Computed values

According to GGA-PBE, the neutral Li self-interstitial (Li$_{i}$) in lithium hexafluorobismuthate (R$\bar{3}$) (32-atom supercell, referenced to the pure elements) has a defect formation enthalpy ΔH$_{f}$ of -4.3 eV.
At the rev-vdW-DF2 level, a neutral Sb-site vacancy (V$_{Sb}$) (site 2 of 2) in GeSb$_{2}$Se$_{4}$ (R3m) (28-atom supercell, referenced to the pure elements) shows a defect formation enthalpy ΔH$_{f}$ of 1.1 eV.
At the GGA-PBEsol level, neutral interstitial O (O$_{i}$) in La$_{2}$Cl$_{3}$I$_{3}$ (Amm2) (24-atom supercell, referenced to the pure elements) (remark: doubtful: it includes the strain energy of another functional's geometry) shows a defect formation enthalpy ΔH$_{f}$ of -0.5 eV.
According to GGA-PBEsol, a neutral K-on-Ag antisite in KLiAgI3 (Pmm2) (24-atom cell, from the pure elements) has a defect formation enthalpy ΔH$_{f}$ of -1.9 eV.
At the GGA-PBEsol level, a neutral O vacancy in double perovskite Ba2MgWO6 (Fm-3m) (30-atom cell, from the pure elements) shows a defect formation enthalpy ΔH$_{f}$ of 6.2 eV.
At the PET-OMat-S+D3(BJ) (machine-learned potential) level, a neutral As-site vacancy (V$_{As}$) (site 1 of 2) in Ga$_{4}$As$_{3}$Sb (Amm2) (32-atom supercell, referenced to the pure elements) shows a defect formation enthalpy ΔH$_{f}$ of 2.4 eV.
At the r²SCAN level, a neutral P-site vacancy (V$_{P}$) (site 2 of 4) in GaAl$_{2}$P$_{2}$As (P1) (24-atom supercell, referenced to the pure elements) (remark: doubtful: it includes the strain energy of another functional's geometry) shows a defect formation enthalpy ΔH$_{f}$ of 4.3 eV.
At the vdW-DF-cx level, a neutral Ti-site vacancy (V$_{Ti}$) in gamma titanium aluminide (32-atom cell, Ti-rich growth conditions) (remark: doubtful: it includes the strain energy of another functional's geometry) shows a defect formation enthalpy ΔH$_{f}$ of 2.1 eV.
According to SevenNet-l3i5 (machine-learned potential), a neutral O vacancy (3-fold site) in HfZr2TiO8 (I-4) (24-atom cell, from the pure elements) has a defect formation enthalpy ΔH$_{f}$ of 5.9 eV.
According to GGA-PBE, the neutral Ag self-interstitial (Ag$_{i}$) in AgAl$_{3}$ (P$\bar{1}$) (32-atom cell, Ag-rich growth conditions) has a defect formation enthalpy ΔH$_{f}$ of 2.0 eV.
At the PET-OMat-S (machine-learned potential) level, a neutral S-site vacancy (V$_{S}$) in 1T-niobium disulfide (in-plane strain: +1% biaxial, plane: (0001), cell size: 27 atoms, μ_Nb at the Nb-rich limit) (remark: doubtful: it includes the strain energy of another functional's geometry) shows a defect formation enthalpy ΔH$_{f}$ of 0.2 eV.
At the LAK level, a neutral Sn-on-Ge antisite defect (Sn$_{Ge}$) (next to 3 S and 3 Se) in SnGe$_{2}$SSe$_{2}$ (P3m1) (24-atom supercell, referenced to the pure elements) (remark: doubtful: it includes the strain energy of another functional's geometry) shows a defect formation enthalpy ΔH$_{f}$ of 0.0 eV.
According to rev-vdW-DF2, a neutral B-site vacancy (V$_{B}$) in boron nitride (Fmm2) (24-atom cell, B-rich growth conditions) has a defect formation enthalpy ΔH$_{f}$ of 10.0 eV.
According to GGA-PBE, a neutral P-site vacancy (V$_{P}$) in CuAu-type InGaP$_{2}$ (32-atom supercell, referenced to the pure elements) has a defect formation enthalpy ΔH$_{f}$ of 2.7 eV.
According to MACE-MPA-0+D3(BJ) (machine-learned potential), a neutral O-site vacancy (V$_{O}$) (site 1 of 2) in tin dioxide (Cmmm) (in-plane strain: -2.4% biaxial, plane: (110), cell size: 24 atoms, μ_O at the O-rich limit) has a defect formation enthalpy ΔH$_{f}$ of 4.5 eV.
At the DFT-LDA level, the neutral Nb self-interstitial (Nb$_{i}$) in YScNb$_{2}$O$_{8}$ (P2) (24-atom supercell, referenced to the pure elements) (remark: doubtful: it includes the strain energy of another functional's geometry) shows a defect formation enthalpy ΔH$_{f}$ of 2.3 eV.
According to GGA-PBEsol, a neutral Al-site vacancy (V$_{Al}$) in In$_{2}$AlP$_{2}$Sb (Imm2) (30-atom supercell, referenced to the pure elements) has a defect formation enthalpy ΔH$_{f}$ of 2.6 eV.
According to SevenNet-0 (machine-learned potential), a neutral C vacancy (site 6 of 7) in W5Mo2C7 (Cm) (42-atom cell, from the pure elements) has a defect formation enthalpy ΔH$_{f}$ of 0.5 eV.
According to r2SCAN+rVV10, the neutral O self-interstitial (O$_{i}$) in In$_{2}$AlGaO$_{6}$ (R3) (40-atom supercell, referenced to the pure elements) (remark: doubtful: it includes the strain energy of another functional's geometry) has a defect formation enthalpy ΔH$_{f}$ of 2.2 eV.
According to GGA-PBEsol, a neutral P-on-Ga antisite defect (P$_{Ga}$) in In$_{3}$GaP$_{4}$ (Amm2) (32-atom supercell, referenced to the pure elements) has a defect formation enthalpy ΔH$_{f}$ of 2.4 eV.
According to GGA-PBEsol, neutral interstitial H (H$_{i}$) in Cd$_{2}$TiSnO$_{6}$ (R3) (40-atom supercell, referenced to the pure elements) has a defect formation enthalpy ΔH$_{f}$ of 0.7 eV.
At the r2SCAN+D3(BJ) level, a neutral Mo-site vacancy (V$_{Mo}$) (site 1 of 3) in WMo$_{3}$S$_{6}$Se$_{2}$ (Cm) (24-atom supercell, referenced to the pure elements) shows a defect formation enthalpy ΔH$_{f}$ of 6.0 eV.
According to DFT-LDA, neutral interstitial B (B$_{i}$) in zirconium tribromide (P6$_{3}$/mcm) (24-atom cell, Zr-rich growth conditions) (remark: doubtful: it includes the strain energy of another functional's geometry) has a defect formation enthalpy ΔH$_{f}$ of 3.3 eV.
According to GGA-PBE, a neutral Li-site vacancy (V$_{Li}$) in LiZn$_{3}$ (P6$_{3}$/mmc) (24-atom cell, Zn-rich growth conditions) has a defect formation enthalpy ΔH$_{f}$ of 0.4 eV.